DFT results

[r2SCAN meta-GGA] Mg8Au2In (Imm2): principal EFG component Vzz at the Au site = 7.37 ×10²¹ V/m², asymmetry parameter of the electric field gradient at Au = 0.30, abs(CQ) for Au = 97.5 MHz, highest NQR transition frequency for Au = 49.5 MHz
[r²SCAN+rVV10] Cs3AuSe (P21/m): principal EFG component Vzz at the Au site = -26.5 ×10²¹ V/m², asymmetry parameter of the electric field gradient at Au = 0.77, abs(CQ) for Au = 350 MHz, highest NQR transition frequency for Au = 191 MHz